Computed values

## rhombohedral GaInZnO$_{4}$ (space group R3m, #160), $\mathrm{Ce_{In}}$ defect, ordered model, q = +1, n$_{def}$ = 1×10²⁰ cm⁻³, T = 300 K, BTE-RTA without phonon-carrier scattering
r2SCAN + T-matrix and Boltzmann transport results
remark: this method missed its lab check on dopants that give free carriers; the defect's scattering is probably a little low; the real, disordered material conducts heat much less well
phonon frequency at 50% cumulative lattice thermal conductivity: 1.7 THz
phonon mean free path at 50% cumulative thermal conductivity: 190 nm

## zincblende SiC, $\mathrm{Cu_{C}}$ defect, neutral charge state, spin moment 3 μ$_{B}$, defect density 1×10²⁰ cm⁻³, within the RTA at 300 K
HSE06 (partly with r2SCAN force constants) + T-matrix and Boltzmann transport results
remark: the same calculation in r2SCAN missed its lab check; leaves out scattering by the defect's spin or reorientation; may not be converged in the phonon mesh; from a small supercell, whose images affect the defect strongly
phonon frequency at 50% cumulative lattice thermal conductivity: 2.1 THz
phonon mean free path at 50% cumulative thermal conductivity: 2200 nm

## β-Ga2O3 (space group C2/m), Rh on Ga's site, octahedral Ga site, neutral, 1e20 defects/cm³, 300 K, relaxation-time approximation
r2SCAN + T-matrix and Boltzmann transport results
remark: this method missed its lab check
phonon frequency at 50% cumulative lattice thermal conductivity: 2.3 THz
phonon mean free path at 50% cumulative thermal conductivity: 83 nm

## wurtzite GaN, $\mathrm{Pb_{Ga}}$ defect, q = -1, defect density 1×10²⁰ cm⁻³, RTA at 300 K, without phonon-carrier scattering
PBEsol (partly with r2SCAN force constants) + T-matrix and Boltzmann transport results
remark: the same calculation in r2SCAN missed its lab check on dopants that give free carriers; the defect's scattering is probably a little low
phonon frequency at 50% cumulative lattice thermal conductivity: 3.4 THz
phonon mean free path at 50% cumulative thermal conductivity: 97 nm

## zincblende AlAs, $\mathrm{P_{i}}$ defect, q = -1, defect density 1×10²⁰ cm⁻³, RTA at 300 K, without phonon-carrier scattering
PBEsol (partly with r2SCAN force constants) + T-matrix and Boltzmann transport results
remark: the same calculation in r2SCAN missed its lab check on dopants that give free carriers; the defect's scattering is probably a little low; from a small supercell, whose images affect the defect strongly
phonon frequency at 50% cumulative lattice thermal conductivity: 1.5 THz
phonon mean free path at 50% cumulative thermal conductivity: 160 nm

## zincblende BP (space group F$\bar{4}$3m, #216), $\mathrm{Co_{i}}$ defect, RTA at 300 K, q = +1, S = 2/2, n$_{def}$ = 1×10²⁰ cm⁻³, without phonon–carrier scattering
r2SCAN + T-matrix and Boltzmann transport results
remark: this method missed its lab check on dopants that give free carriers; leaves out scattering by the defect's spin or reorientation
phonon frequency at 50% cumulative lattice thermal conductivity: 3.6 THz
phonon mean free path at 50% cumulative thermal conductivity: 410 nm

## wurtzite AlN (space group P6$_{3}$mc, #186), $\mathrm{Cr_{Al}}$ defect, RTA at 300 K, q = -1, S = 4/2, n$_{def}$ = 1×10²⁰ cm⁻³, without phonon–carrier scattering
PBEsol (partly with r2SCAN force constants) + T-matrix and Boltzmann transport results
remark: the same calculation in r2SCAN missed its lab check on dopants that give free carriers; the defect's scattering is probably a little low; leaves out scattering by the defect's spin or reorientation; sensitive to a small gap between the defect's levels
phonon frequency at 50% cumulative lattice thermal conductivity: 5.9 THz
phonon mean free path at 50% cumulative thermal conductivity: 68 nm

## C (space group Fd-3m), Ba on C's site, charge +2, 2 unpaired electrons, no free-carrier scattering, 1e20 defects/cm³, 300 K, relaxation-time approximation
r2SCAN + T-matrix and Boltzmann transport results
remark: this method missed its lab check on dopants that give free carriers; leaves out scattering by the defect's spin or reorientation
phonon frequency at 50% cumulative lattice thermal conductivity: 12 THz
phonon mean free path at 50% cumulative thermal conductivity: 140 nm

## bromellite (BeO), $\mathrm{B_{i}}$ defect, q = +3, defect density 1×10²⁰ cm⁻³, RTA at 300 K, without phonon-carrier scattering
PBEsol (partly with r2SCAN force constants) + T-matrix and Boltzmann transport results
remark: the same calculation in r2SCAN missed its lab check on dopants that give free carriers; the defect's scattering is probably a little low
phonon frequency at 50% cumulative lattice thermal conductivity: 6.1 THz
phonon mean free path at 50% cumulative thermal conductivity: 77 nm

## cubic GaP, $\mathrm{Al_{i}}$ defect, q = +1, defect density 1×10²⁰ cm⁻³, RTA at 300 K, without phonon-carrier scattering
PBEsol (partly with r2SCAN force constants) + T-matrix and Boltzmann transport results
remark: the same calculation in r2SCAN missed its lab check on dopants that give free carriers; the defect's scattering is probably a little low; may not be converged in the phonon mesh
phonon frequency at 50% cumulative lattice thermal conductivity: 1.2 THz
phonon mean free path at 50% cumulative thermal conductivity: 720 nm

## bixbyite In$_{2}$O$_{3}$, $\mathrm{Cr_{In}}$ defect, In site of C2 symmetry, q = 0, 3 unpaired e⁻, n$_{d}$ = 1×10²⁰ cm⁻³, T = 300 K, RTA
PBEsol (partly with r2SCAN force constants) + T-matrix and Boltzmann transport results
remark: the same calculation in r2SCAN missed its lab check; leaves out scattering by the defect's spin or reorientation; sensitive to a small gap between the defect's levels
phonon frequency at 50% cumulative lattice thermal conductivity: 1.5 THz
phonon mean free path at 50% cumulative thermal conductivity: 130 nm

## zincblende GaAs (space group F$\bar{4}$3m, #216), $\mathrm{Ta_{Ga}}$ defect, q = +1, 1 unpaired spin, defect density 1e20 cm⁻³, RTA at 300 K without phonon-carrier scattering
HSE06 (partly with r2SCAN force constants) + T-matrix and Boltzmann transport results
remark: the same calculation in r2SCAN missed its lab check on dopants that give free carriers; the defect's scattering is probably a little low; leaves out scattering by the defect's spin or reorientation; from a small supercell, whose images affect the defect strongly; rough, as its distortion may be an artifact of one k-point; the force constants are rough
phonon frequency at 50% cumulative lattice thermal conductivity: 1.5 THz
phonon mean free path at 50% cumulative thermal conductivity: 100 nm

## zincblende InP (space group F$\bar{4}$3m, #216), $\mathrm{B_{P}}$ defect, neutral charge state, spin moment 2 μ$_{B}$, defect density 1×10²⁰ cm⁻³, within the RTA at 300 K
PBEsol (partly with r2SCAN force constants) + T-matrix and Boltzmann transport results
remark: the same calculation in r2SCAN missed its lab check; leaves out scattering by the defect's spin or reorientation; rough, as its electronic state depends on the k-points; sensitive to a small gap between the defect's levels
phonon frequency at 50% cumulative lattice thermal conductivity: 1.1 THz
phonon mean free path at 50% cumulative thermal conductivity: 480 nm

## beta-Si$_{3}$N$_{4}$, $\mathrm{C_{N}}$ defect, 2c (on the threefold axis) N site, charge +1, C relaxed off the site, no free-carrier scattering, 1e20 defects/cm³, 300 K, relaxation-time approximation
PBEsol (partly with r2SCAN force constants) + T-matrix and Boltzmann transport results
remark: the same calculation in r2SCAN missed its lab check on dopants that give free carriers; the defect's scattering is probably a little low; this method makes the pure crystal's conductivity far too high
phonon frequency at 50% cumulative lattice thermal conductivity: 3.9 THz
phonon mean free path at 50% cumulative thermal conductivity: 280 nm

## α-Al2O3 (space group R-3c), interstitial Si, charge +2, no free-carrier scattering, 1e20 defects/cm³, 300 K, relaxation-time approximation
PBEsol (partly with r2SCAN force constants) + T-matrix and Boltzmann transport results
remark: the same calculation in r2SCAN missed its lab check on dopants that give free carriers; the defect's scattering is probably a little low
phonon frequency at 50% cumulative lattice thermal conductivity: 3.5 THz
phonon mean free path at 50% cumulative thermal conductivity: 60 nm